r2SCAN gives an H atom (of a hydroxyl; nearest O at 0.987 and 1.86 Å; its O has Ga at 1.90 Å (which has 5 O), In at 2.08 Å (5 O)) at interstitial H (charge +1; as a hydroxyl; nearest metals Ga at 2.5 Å, In at 2.7 Å, In at 2.8 Å, Ga at 3.1 Å and In at 3.1 Å) in In-Ga-O in the amorphous phase (In:Ga at. ratio 2:1) (remark: such values missed their lab check, which had only other elements; a learned potential made the glass; includes a lasting rearrangement of the glass) a quadrupole coupling C_Q of ²H of 0.228 MHz and a field-gradient asymmetry η of 0.09.
r2SCAN gives an H atom (neighbours Zn at 1.70 Å (which has 3 O), Ga at 1.73 Å (4 O); nearest O at 2.35 and 2.50 Å) at interstitial H (charge -1; as H on metal; nearest metals Zn at 1.7 Å, Ga at 1.7 Å, Ga at 2.6 Å, Ga at 2.6 Å and Ga at 3.3 Å) in amorphous Ga-Zn oxide (Ga:Zn = 5:1) (remark: such values missed their lab check, which had only other elements; a learned potential made the glass; usually not the lowest form at this charge) a quadrupole coupling C_Q of ²H of 0.055 MHz and a field-gradient asymmetry η of 0.40.
LAK on r2SCAN geometries gives an H atom (neighbours Ga at 1.54 Å (which has 3 O); nearest O at 2.45 and 2.63 Å) at an O vacancy holding one H (charge -1; as H on metal; the missing O was bonded to 3 Ga; nearest metals Ga at 1.7 Å, Ga at 1.9 Å, Ga at 2.1 Å, Ga at 3.1 Å and Ga at 3.3 Å) in a-Ga₂O₃ (remark: such values missed their lab check, which had only other elements; a learned potential made the glass; metals trap two of the electrons; includes a lasting rearrangement of the glass) a quadrupole coupling C_Q of ²H of 0.085 MHz and a field-gradient asymmetry η of 0.11.
r2SCAN predicts that an H atom (of a hydroxyl; nearest O at 0.983 and 1.84 Å; its O has In at 2.29 Å (which has 6 O), In at 2.38 Å (5 O), In at 2.41 Å (6 O)) at interstitial H (charge -1; as a hydroxyl; nearest metals Ga at 2.3 Å, In at 2.8 Å, In at 2.8 Å, In at 2.9 Å and Ga at 2.9 Å) in amorphous InGaZnO_x (In/Ga/Zn molar ratio 2/3/1) (remark: such values missed their lab check, which had only other elements; a learned potential made the glass; metals trap two of the electrons, and in HSE06 such forms are almost never as stable as charge +1; includes a lasting rearrangement of the glass) has a quadrupole coupling C_Q of ²H of 0.235 MHz and a field-gradient asymmetry η of 0.04.
LAK on r2SCAN geometries gives an H atom (neighbours Ga at 1.62 Å (which has 3 O), Zn at 1.94 Å (3 O); nearest O at 2.85 and 2.87 Å) at an O vacancy holding one H (charge +1; as H on metal; the missing O was bonded to 2 Ga and 1 Zn; nearest metals Ga at 1.8 Å, Zn at 2.1 Å, Ga at 2.8 Å, Zn at 2.9 Å and Ga at 3.2 Å) in Ga-Zn-O in the amorphous phase (Ga:Zn at. ratio 1:1) (remark: such values missed their lab check, which had only other elements; a learned potential made the glass) a quadrupole coupling C_Q of ²H of 0.078 MHz and a field-gradient asymmetry η of 0.11.
r2SCAN predicts that an H atom (of a hydroxyl; nearest O at 0.973 and 2.11 Å; its O has Zn at 1.92 Å (which has 4 O), Zn at 2.03 Å (5 O), Zn at 2.15 Å (4 O)) at interstitial H (charge +1; as a hydroxyl; nearest metals Zn at 2.4 Å, Zn at 2.5 Å, Zn at 2.7 Å, Zn at 2.8 Å and Ga at 3.1 Å) in amorphous InGaZnO_x (In/Ga/Zn molar ratio 3/1/2) (remark: such values missed their lab check, which had only other elements; a learned potential made the glass) has a quadrupole coupling C_Q of ²H of 0.276 MHz and a field-gradient asymmetry η of 0.04.
LAK on r2SCAN geometries gives an H atom (neighbours In at 1.84 Å (which has 5 O), In at 1.96 Å (5 O); nearest O at 2.72 and 2.77 Å) at interstitial H (charge -1; as H on metal; nearest metals In at 1.8 Å, In at 2.0 Å, Zn at 2.9 Å, Zn at 3.1 Å and In at 3.4 Å) in In-Zn-O in the amorphous phase (In:Zn at. ratio 2:1) (remark: such values missed their lab check, which had only other elements; a learned potential made the glass; usually not the lowest form at this charge) a quadrupole coupling C_Q of ²H of 0.069 MHz and a field-gradient asymmetry η of 0.07.
HSE06 on r2SCAN geometries predicts that an H atom (neighbours Zn at 1.61 Å (which has 3 O), Ga at 1.72 Å (4 O); nearest O at 2.29 and 2.53 Å) at an O vacancy holding one H (charge -1; as H on metal; the missing O was bonded to 1 In, 1 Ga and 2 Zn; nearest metals In at 1.6 Å, Ga at 1.6 Å, Zn at 2.5 Å, Ga at 2.9 Å and Zn at 2.9 Å) in amorphous In-Ga-Zn oxide (In:Ga:Zn = 1:1:2) (remark: such values missed their lab check, which had only other elements; a learned potential made the glass; metals trap two of the electrons, and in HSE06 such forms are almost never as stable as charge +1) has a quadrupole coupling C_Q of ²H of 0.067 MHz and a field-gradient asymmetry η of 0.63.
HSE06 on r2SCAN geometries predicts that an H atom (neighbours Zn at 1.84 Å (which has 4 O), Ga at 1.86 Å (4 O), In at 1.97 Å (5 O); nearest O at 2.46 and 2.58 Å) at an O vacancy holding one H (charge +1; as H on metal; the missing O was bonded to 1 In, 2 Ga and 1 Zn; nearest metals Ga at 1.8 Å, Zn at 1.8 Å, In at 2.2 Å, Ga at 2.9 Å and In at 3.7 Å) in amorphous InGaZnO_x (In/Ga/Zn molar ratio 2/1/1) (remark: such values missed their lab check, which had only other elements; a learned potential made the glass) has a quadrupole coupling C_Q of ²H of -0.035 MHz and a field-gradient asymmetry η of 0.62.